Calculated properties

- CrYOTe2 (No. 12): r²SCAN mean force-constant self-term for Y 130 N/m, mean force-constant self-term for Cr 135 N/m, mean force-constant self-term for O 146 N/m, mean force-constant self-term for Te 94 N/m
- wolframite InTaO4 (P2/c): r²SCAN mean force-constant self-term for In 253 N/m, mean force-constant self-term for Ta 531 N/m, mean force-constant self-term for O 233 N/m
- Sc11Ge10 (No. 139): r²SCAN mean force-constant self-term for Sc 112 N/m, mean force-constant self-term for Ge 114 N/m
- BaSeF (No. 12): r²SCAN+rVV10 mean force-constant self-term for Ba 93 N/m, mean force-constant self-term for Se 100 N/m, mean force-constant self-term for F 56 N/m